DFT results

SevenNet-l3i5 (machine-learned potential) predicts that InNa7O4 (Cmmm) has a min. optical phonon freq. at Γ (imag. as negative) of -83.07 cm⁻¹.

PET-MAD-S 1.6 (machine-learned potential) predicts that Ti2Ag (I4/mmm) (on the lattice of Zr2Ag) (remark: without LO-TO splitting) has a maximum zone-center phonon frequency (no LO-TO splitting) of 235 cm⁻¹.

DFT (PBEsol) gives LaCu2AlO4 (C2/m) (at 5 GPa) an electron band mass of 0.52 mₑ.

DFT (PBE) predicts that InMnO3 (P63/mmc) (on the lattice of InCoO3) has an avg. NN distance r_NN of 1.980 Å and an average distance from the Mn site to its 5 nearest neighbors of 1.925 Å.